OH-terminated α-cristobalite SiO2(101) bearing 4.9 single Si–OH groups per square nanometer, surface O atom (bonded to H and Si, and to Al of the adsorbate; level with the adsorbate-free surface's top heavy atom) beside the adsorbed product of the step O-AlMe(OiPr)* → O-AlHMe* + Me2C=O (earlier: AlMe2(OiPr) monomer binds at O-H and loses Me as CH4), coverage = 0.61/nm2; r2SCAN+rVV10 (remark: the product may have lower forms); bond length d(O-H) 0.97 angstrom; bond length d(O-Si) 1.69 angstrom; surface–adsorbate O–Al bond length 1.99 angstrom
(2×2)-O/Ru(0001) (0.25 ML, hcp hollow), O atom (bonded to H and Si, and to Ru of the surface; donating an H bond to O) of intact adsorbed SiMe3(OH), coverage = 0.99/nm2; r2SCAN+rVV10; bond length d(O-H) 0.97 angstrom; bond length d(O-Si) 1.70 angstrom; O–Ru bond length to the surface 2.22 angstrom; H···O distance of the donated hydrogen bond 2.04 angstrom; height along the surface normal, measured from the adsorbate-free slab's topmost heavy atom 1.0 angstrom
hydroxyl-terminated hexagonal La2O3(0001) with a surface OH density of 10.0 nm⁻², surface O atom (bonded to H and 2 La, and to Zr of the adsorbate; level with the adsorbate-free surface's top heavy atom) beside the adsorbed product of the step O-H* + O-Zr(NMe2)3* → (O)2Zr(NMe2)2* + HNMe2 (earlier: Zr(NMe2)4 binds at O-H and loses NMe2 as HNMe2), coverage = 0.83/nm2; r2SCAN+rVV10 (remark: one of several forms of this termination; the surface is metastable, as it has a lower form; the product may have lower forms); bond length d(O-H) 0.96 angstrom; shortest O-La bond distance 2.54 angstrom; maximum O–La bond length 2.56 angstrom; surface–adsorbate O–Zr bond length 2.26 angstrom
bare Pd(111) slab, O atom (in OH; bonded to H, and to Pd of the surface; accepting an H bond from O) of reacted H2O2 (split into 2 × OH (on Pd)), coverage = 0.95/nm2; r2SCAN+rVV10 (remark: other products may be lower); bond length d(O-H) 0.96 angstrom; O–Pd bond length to the surface 2.00 angstrom; H···A hydrogen-bond length (accepted from O) 1.63 angstrom; height along the surface normal, measured from the adsorbate-free slab's topmost heavy atom 2.0 angstrom
bare In0.5Ga0.5As(110) surface, O atom (in OH; bonded to H, and to Ga of the surface; accepting an H bond from O) of reacted H2O2 (split into OH (on As) and OH (on Ga)), coverage = 0.69/nm2; r2SCAN+rVV10 (remark: the alloy is an ordered stand-in; other products may be lower); bond length d(O-H) 0.96 angstrom; O–Ga bond length to the surface 1.87 angstrom; H···A hydrogen-bond length (accepted from O) 1.62 angstrom; height along the surface normal, measured from the adsorbate-free slab's topmost heavy atom 0.8 angstrom
amorphous HfO2 with a surface OH density of 6.7 nm⁻², surface O atom (bonded to H and 2 Hf, and to Hf of the adsorbate; 1.1 Å below the adsorbate-free surface's top heavy atom) beside the adsorbed product of the step O-Hf(NEtMe)3* + H2O → O-Hf(NEtMe)2(OH)* + HNEtMe (earlier: Hf(NEtMe)4 binds at O-H and loses NEtMe as HNEtMe), coverage = 0.84/nm2; r2SCAN+rVV10 (remark: one small patch, and a learned potential made the glass; the product may have lower forms); bond length d(O-H) 0.96 angstrom; shortest O-Hf bond distance 2.18 angstrom; maximum O–Hf bond length 2.32 angstrom; surface–adsorbate O–Hf bond length 2.39 angstrom
β-Si3N4(0001) with 6.0 NH2 and 6.0 NH per nm², O atom (in a molecule with no bond to the surface; bonded to H and C; accepting an H bond from N, donating an H bond to N) of intact adsorbed EtCOOH, coverage 0.67 per nm²; r2SCAN+rVV10; bond length d(O-H) 1.05 angstrom; bond length d(O-C) 1.32 angstrom; H···A hydrogen-bond length (accepted from N) 2.29 angstrom; H···N distance of the donated hydrogen bond 1.57 angstrom; height along the surface normal, measured from the adsorbate-free slab's topmost heavy atom 1.9 angstrom
amorphous Ta2O5 with a surface OH density of 4.7 nm⁻², O atom (in C6H17HfN2O; bonded to H and Hf; accepting 2 H bonds from O) of the adsorbed product of the step O-Hf(NEtMe)3* + H2O → O-Hf(NEtMe)2(OH)* + HNEtMe (earlier: Hf(NEtMe)4 binds at O-H and loses NEtMe as HNEtMe), coverage = 0.79/nm2; r2SCAN+rVV10 (remark: one small patch, and a learned potential made the glass; the surface is metastable, as it has a lower form; the product may have lower forms); bond length d(O-H) 0.96 angstrom; bond length d(O-Hf) 2.06 angstrom; shortest H···acceptor distance among hydrogen bonds accepted from O 1.77 angstrom; height along the surface normal, measured from the adsorbate-free slab's topmost heavy atom 0.3 angstrom
bare Ge(100), with buckled dimers (p(2×2)), O atom (bonded to 2 H, and to Ge of the surface) of intact adsorbed H2O, coverage 0.78 per nm²; r2SCAN+rVV10; bond length d(O-H) 0.97 angstrom; O–Ge bond length to the surface 2.21 angstrom; height along the surface normal, measured from the adsorbate-free slab's topmost heavy atom 1.3 angstrom
hydroxylated bixbyite In2O3(111), with 3.4 bridging OH per nm², surface O atom (bonded to H and 3 In; donating an H bond to F; 0.9 Å below the adsorbate-free surface's top heavy atom) beside reacted HF (split into F (on In) and H (on O)), coverage 0.56 per nm²; r2SCAN+rVV10 (remark: other products may be lower); bond length d(O-H) 0.97 angstrom; shortest O-In bond distance 2.20 angstrom; maximum O–In bond length 2.34 angstrom; H···F distance of the donated hydrogen bond 1.97 angstrom
amorphous InGaZnO4 with a surface OH density of 6.9 nm⁻², O atom (in C8H19N2OW; bonded to H and W; accepting an H bond from O) of the adsorbed product of the step O-W(NtBu)2(NMe2)* + H2O → O-W(NtBu)2(OH)* + HNMe2 (earlier: W(NtBu)2(NMe2)2 binds at O-H and loses NMe2 as HNMe2), coverage = 0.86/nm2; r2SCAN+rVV10 (remark: one small patch, and a learned potential made the glass; the surface is metastable, as it has a lower form; the product may have lower forms); bond length d(O-H) 0.96 angstrom; bond length d(O-W) 1.99 angstrom; H···A hydrogen-bond length (accepted from O) 1.73 angstrom; height along the surface normal, measured from the adsorbate-free slab's topmost heavy atom -0.3 angstrom
OH-terminated m-ZrO2(-111) (4.5 bridging OH nm⁻²), surface O atom (bonded to H and 2 Zr, and to Co of the adsorbate; donating an H bond to O; 0.3 Å below the adsorbate-free surface's top heavy atom) beside reacted dicobalt hexacarbonyl tert-butylacetylene (rearranged), coverage = 0.75/nm2; r2SCAN+rVV10 (remark: other products may be lower); bond length d(O-H) 0.98 angstrom; shortest O-Zr bond distance 2.24 angstrom; maximum O–Zr bond length 2.39 angstrom; surface–adsorbate O–Co bond length 2.02 angstrom; H···O distance of the donated hydrogen bond 1.90 angstrom
(0001)-oriented wurtzite-phase ZnO, surface-hydroxylated to 5.6 bridging OH groups/nm², surface O atom (bonded to H and 2 Zn; 0.1 Å above the adsorbate-free surface's top heavy atom; one of 2 alike) beside the adsorbed product of the step O-H* + Hf(NMe2)4 → O-Hf(NMe2)3* + HNMe2, coverage = 0.92/nm2; r2SCAN+rVV10 (remark: the slab has an unscreened polarization field; the product may have lower forms); bond length d(O-H) 0.97 angstrom; shortest O-Zn bond distance 2.02 angstrom; maximum O–Zn bond length 2.03 angstrom
GaN(10-10) with coadsorbed OH and H, one on each first-layer Ga and N atom, respectively, surface O atom (bonded to H and Ga, and to Hf of the adsorbate; donating an H bond to O; level with the adsorbate-free surface's top heavy atom) beside reacted Hf(NMe2)4 (split into C6H18HfN3 (on O) and C2H7N (with H from the slab, with no bond to the surface)), coverage = 1.01/nm2; r2SCAN+rVV10 (remark: other products may be lower); bond length d(O-H) 0.97 angstrom; bond length d(O-Ga) 1.85 angstrom; surface–adsorbate O–Hf bond length 2.39 angstrom; H···O distance of the donated hydrogen bond 2.29 angstrom